DFT results

## Si(100)-(2×1), with one Cl on each dimer atom, etch step (*Ge)2(*SiCl)SiCl + HCl(g) → (*Ge)(*SiCl)SiCl2 + *GeH (HCl breaking the Si-Ge back bond; Ge in place of two of the site's Si neighbours), 1.18 nm² cell
transition-state theory on r2SCAN+rVV10 results
remark: this method missed its lab check on barriers
log10 of the rate of crossing the barrier in s⁻¹ (from the gas at 1 Torr, per free site, 25 °C): -22.4
log10 of the rate of crossing the barrier in s⁻¹ (from the gas at 1 Torr, per free site, 250 °C): -11.6
log10 of the rate of crossing the barrier in s⁻¹ (from the gas at 1 Torr, per free site, 600 °C): -5.7
log10 of the rate constant of crossing the barrier in s⁻¹ (from the adsorbed state, 25 °C): -16.4
log10 of the rate constant of crossing the barrier in s⁻¹ (from the adsorbed state, 250 °C): -4.7

## (101) surface of α-cristobalite SiO2 with a single-silanol density of 4.9 nm⁻², etch step (*O)3SiF + NH3(g) → (*O)2SiF(NH2) + *OH (NH3 breaking the Si-O back bond), 1.63 nm² cell
transition-state theory on RPBE//r2SCAN+rVV10 results
remark: r2SCAN+rVV10 missed its lab check on barriers; a higher saddle may lie on the way
log10 of the rate of crossing the barrier in s⁻¹ (from the gas at 1 Torr, per free site, 250 °C): -12.4
log10 of the rate of crossing the barrier in s⁻¹ (from the gas at 1 Torr, per free site, 600 °C): -6.6
log10 of the rate constant of crossing the barrier in s⁻¹ (from the adsorbed state, 25 °C): -19.7
log10 of the rate constant of crossing the barrier in s⁻¹ (from the adsorbed state, 250 °C): -6.1
log10 of the rate constant of crossing the barrier in s⁻¹ (from the adsorbed state, 600 °C): 1.0

## Si0.5Ge0.5(100)-(2×1) surface, each dimer atom capped by one H, etch step (*Ge)2(*SiH)Ge(OH) + H2O(g) → (*Ge)2Ge(OH)2 + *SiH2 (H2O breaking the Ge-Si dimer bond), 1.22 nm² cell
transition-state theory on RPBE//r2SCAN+rVV10 results
remark: r2SCAN+rVV10 missed its lab check on barriers; one random arrangement of the alloy
log10 of the rate of crossing the barrier in s⁻¹ (from the gas at 1 Torr, per free site, 25 °C): -21.3
log10 of the rate of crossing the barrier in s⁻¹ (from the gas at 1 Torr, per free site, 250 °C): -11.1
log10 of the rate of crossing the barrier in s⁻¹ (from the gas at 1 Torr, per free site, 600 °C): -5.6

## clean Si(001)-2×1, with one P atom just under the site, reaction Si2H6(g) → Si2H5* + H* (dissociative adsorption) at the two atoms of one dimer (bare Si and bare Si), 2.36 nm² cell
transition-state theory on r2SCAN+rVV10 results
remark: this method missed its lab check on barriers
log10 of the rate of crossing the barrier in s⁻¹ (from the gas at 1 Torr, per free site, 400 °C): 3.0
log10 of the rate of crossing the barrier in s⁻¹ (from the gas at 1 Torr, per free site, 600 °C): 2.9
log10 of the rate of crossing the barrier in s⁻¹ (from the gas at 1 Torr, per free site, 800 °C): 2.8
log10 of the rate of crossing the barrier in s⁻¹ (from the gas at 1 Torr, per free site, 1000 °C): 2.8
log10 of the rate constant of crossing the barrier in s⁻¹ (from the adsorbed state, 400 °C): 9.7
log10 of the rate constant of crossing the barrier in s⁻¹ (from the adsorbed state, 600 °C): 10.4

## LaF3(0001) surface, ligand transfer F* + SiCl4 → Cl* + SiFCl3, which hands Cl to a top La atom (originally bonded to 9 F; already with 1 Cl in place of as many F), 1.33 nm² cell
transition-state theory on ωB97M-V//r2SCAN+rVV10 results
remark: r2SCAN+rVV10 missed its lab check on barriers; other bonds change too; the barrier may be largely the molecule's release from another site
log10 of the rate of crossing the barrier in s⁻¹ (from the gas at 1 Torr, per free site, 150 °C): 3.6
log10 of the rate of crossing the barrier in s⁻¹ (from the gas at 1 Torr, per free site, 250 °C): 3.1
log10 of the rate of crossing the barrier in s⁻¹ (from the gas at 1 Torr, per free site, 350 °C): 2.8
log10 of the rate constant of crossing the barrier in s⁻¹ (from the adsorbed state, 150 °C): 7.4
log10 of the rate constant of crossing the barrier in s⁻¹ (from the adsorbed state, 250 °C): 8.3
log10 of the rate constant of crossing the barrier in s⁻¹ (from the adsorbed state, 350 °C): 8.9

## SnF4(001) surface, ligand transfer F* + SiCl2(CH3)2 → Cl* + SiFCl(CH3)2, which hands Cl to a top Sn atom (originally bonded to 6 F), 1.65 nm² cell
transition-state theory on HSE06-D3(BJ)//r2SCAN+rVV10 results
remark: r2SCAN+rVV10 missed its lab check on barriers; a higher saddle may lie on the way
log10 of the rate of crossing the barrier in s⁻¹ (from the gas at 1 Torr, per free site, 150 °C): -6.6
log10 of the rate of crossing the barrier in s⁻¹ (from the gas at 1 Torr, per free site, 250 °C): -5.4
log10 of the rate of crossing the barrier in s⁻¹ (from the gas at 1 Torr, per free site, 350 °C): -4.6
log10 of the rate constant of crossing the barrier in s⁻¹ (from the adsorbed state, 150 °C): 5.1
log10 of the rate constant of crossing the barrier in s⁻¹ (from the adsorbed state, 250 °C): 6.6

## amorphous Si3N4 with 4.3 NH2 and 4.3 NH per nm², etch step (*N)Si(OH)3 + H2O(g) → *NH + Si(OH)4(g) (H2O breaking the last Si-N back bond; once the site has reacted with 2 H2O), at the Si that starts bonded to O at 1.62, O at 1.64, O at 1.64 and N at 1.75 Å, whose 1.75 Å bond breaks, 1.16 nm² cell
transition-state theory on HSE06-D3(BJ)//r2SCAN+rVV10 results
remark: r2SCAN+rVV10 missed its lab check on barriers; its edge-sharing tetrahedra may be unusually reactive; one patch of a glass that a learned potential made; one site of one small amorphous model; the surface is metastable, as it has a lower form
log10 of the rate of crossing the barrier in s⁻¹ (from the gas at 1 Torr, per free site, 25 °C): -18.0
log10 of the rate of crossing the barrier in s⁻¹ (from the gas at 1 Torr, per free site, 250 °C): -9.4
log10 of the rate of crossing the barrier in s⁻¹ (from the gas at 1 Torr, per free site, 600 °C): -4.7
log10 of the rate constant of crossing the barrier in s⁻¹ (from the adsorbed state, 25 °C): -14.9
log10 of the rate constant of crossing the barrier in s⁻¹ (from the adsorbed state, 250 °C): -3.4
log10 of the rate constant of crossing the barrier in s⁻¹ (from the adsorbed state, 600 °C): 2.7

## clean amorphous InGaZnO4 surface, etch step *Zn + *OH + HF(g) → *Zn-F + H2O(g) (HF turning OH into H2O, with its F going to Zn; once the site has reacted with 1 HF), 1.16 nm² cell
transition-state theory on ωB97M-V//r2SCAN+rVV10 results
remark: not checked against measurements; a barrierless path may exist; one patch of a glass that a learned potential made; the products lie above the transition state; the saddle may be that of another motion
log10 of the rate of crossing the barrier in s⁻¹ (from the gas at 1 Torr, per free site, 25 °C): 1.0
log10 of the rate of crossing the barrier in s⁻¹ (from the gas at 1 Torr, per free site, 250 °C): 1.6
log10 of the rate of crossing the barrier in s⁻¹ (from the gas at 1 Torr, per free site, 600 °C): 1.9
log10 of the rate constant of crossing the barrier in s⁻¹ (from an intermediate, 25 °C): 7.7
log10 of the rate constant of crossing the barrier in s⁻¹ (from an intermediate, 250 °C): 9.7

## germanium (100) surface in the 2×1 reconstruction with one chlorine atom at each end of every dimer, etch step (*Ge)2(*GeCl)GeCl + HF(g) → (*Ge)2(*GeCl)GeF + HCl(g) (HF replacing Cl), 1.28 nm² cell
transition-state theory on HSE06-D3(BJ)//r2SCAN+rVV10 with a CCSD(T) cluster correction results
remark: r2SCAN+rVV10 missed its lab check on barriers
log10 of the rate of crossing the barrier in s⁻¹ (from the gas at 1 Torr, per free site, 25 °C): -14.3
log10 of the rate of crossing the barrier in s⁻¹ (from the gas at 1 Torr, per free site, 250 °C): -7.0
log10 of the rate of crossing the barrier in s⁻¹ (from the gas at 1 Torr, per free site, 600 °C): -3.0
log10 of the rate constant of crossing the barrier in s⁻¹ (from the adsorbed state, 25 °C): -7.1

## pristine anatase TiO2(101), ligand transfer O* + SOCl2 → O-SOCl* + Cl*, which hands Cl to a top Ti atom (originally bonded to 5 O), 1.55 nm² cell
transition-state theory on HSE06-D3(BJ)//r2SCAN+rVV10 results
remark: not checked against measurements
log10 of the rate of crossing the barrier in s⁻¹ (from the gas at 1 Torr, per free site, 150 °C): 3.9
log10 of the rate of crossing the barrier in s⁻¹ (from the gas at 1 Torr, per free site, 250 °C): 3.2
log10 of the rate of crossing the barrier in s⁻¹ (from the gas at 1 Torr, per free site, 350 °C): 2.8
log10 of the rate constant of crossing the barrier in s⁻¹ (from the adsorbed state, 150 °C): 5.8
log10 of the rate constant of crossing the barrier in s⁻¹ (from the adsorbed state, 250 °C): 7.0
log10 of the rate constant of crossing the barrier in s⁻¹ (from the adsorbed state, 350 °C): 7.9

## bare (0001) face of alpha-phase Al2O3, ligand transfer O* + COCl2 → O-COCl* + Cl*, which hands Cl to a top Al atom (originally bonded to 3 O), 1.37 nm² cell
transition-state theory on rev-vdW-DF2//r2SCAN+rVV10 results
remark: not checked against measurements; the barrier may be largely the molecule's release from another site
log10 of the rate of crossing the barrier in s⁻¹ (from the gas at 1 Torr, per free site, 150 °C): 2.9
log10 of the rate of crossing the barrier in s⁻¹ (from the gas at 1 Torr, per free site, 250 °C): 2.5
log10 of the rate of crossing the barrier in s⁻¹ (from the gas at 1 Torr, per free site, 350 °C): 2.3
log10 of the rate constant of crossing the barrier in s⁻¹ (from the adsorbed state, 150 °C): 5.4
log10 of the rate constant of crossing the barrier in s⁻¹ (from the adsorbed state, 250 °C): 6.8
log10 of the rate constant of crossing the barrier in s⁻¹ (from the adsorbed state, 350 °C): 7.8

## otherwise H-covered Si(001)-2×1, with one C atom just under the site, reaction SiH2Cl2(g) → SiH2Cl* + Cl* (dissociative adsorption) at the two atoms of one dimer (bare Si and bare Si), 2.36 nm² cell
transition-state theory on r2SCAN+rVV10 results
remark: this method missed its lab check on barriers
log10 of the rate of crossing the barrier in s⁻¹ (from the gas at 1 Torr, per free site, 400 °C): 3.4
log10 of the rate of crossing the barrier in s⁻¹ (from the gas at 1 Torr, per free site, 600 °C): 2.9
log10 of the rate of crossing the barrier in s⁻¹ (from the gas at 1 Torr, per free site, 800 °C): 2.7
log10 of the rate of crossing the barrier in s⁻¹ (from the gas at 1 Torr, per free site, 1000 °C): 2.6
log10 of the rate constant of crossing the barrier in s⁻¹ (from the adsorbed state, 400 °C): 11.5
log10 of the rate constant of crossing the barrier in s⁻¹ (from the adsorbed state, 600 °C): 11.6

## hydroxylated rutile SnO2(110) with 4.7 terminal and 4.7 bridging OH groups per nm², reaction OH* + MeSO3H → O3SMe* + H2O (surface group's replacement), 1.29 nm² cell
transition-state theory on r2SCAN+rVV10 results
remark: not checked against measurements; sensitive to the slab's thickness
log10 of the rate of crossing the barrier in s⁻¹ (from the gas at 1 Torr, per free site, 100 °C): 3.5
log10 of the rate of crossing the barrier in s⁻¹ (from the gas at 1 Torr, per free site, 200 °C): 2.7
log10 of the rate of crossing the barrier in s⁻¹ (from the gas at 1 Torr, per free site, 300 °C): 2.2
log10 of the rate of crossing the barrier in s⁻¹ (from the gas at 1 Torr, per free site, 400 °C): 1.8
log10 of the rate constant of crossing the barrier in s⁻¹ (from an intermediate, 100 °C): 3.7
log10 of the rate constant of crossing the barrier in s⁻¹ (from an intermediate, 200 °C): 5.6